Calculated properties

1. gas-phase dissociation SiCl(OEt) → Si(OEt) + Cl: B2GP-PLYP-D3(BJ)//ωB97X-D3(BJ) (remark: not checked against measurements) energy required to break the bond at T = 0 K 4.59 eV